Computed values

compound & symmetry & case & theory & magnetic moment per atom [μ_B/atom] \\
\hline
KFeCl₄ & P2₁/c, monoclinic & spins ferromagnetic & GGA-PBEsol & 0.8 \\